Calculated properties

Crystal & Space group & Method & Result \\
\hline
Ir$_{2}$NiRh & Pmm2 & r2SCAN & bulk modulus K 303 GPa \\
As$_{4}$HfNi$_{2}$Pd$_{2}$Zr$_{2}$ & Pm & r2SCAN & formation enthalpy -0.9 eV atom⁻¹ \\
GaGe$_{2}$Sr & P$\bar{3}$m1 & r2SCAN & 400–700 nm absorption cross section per volume of a sphere in water in the small-particle limit 8.2 μm²/μm³; 700–1350 nm absorption cross section per volume of a sphere in water in the small-particle limit 2.0 μm²/μm³ \\
CaCu$_{2}$S$_{2}$ & P$\bar{3}$m1 & r2SCAN & pressure coefficient of the band gap dE_g/dP 51.9 meV/GPa; calculated volume deformation potential of the band gap a$_{V}$ -4.34 eV; calculated a$_{V}$ (lowest direct gap) -4.34 eV; hydrostatic bulk modulus 83.6 GPa \\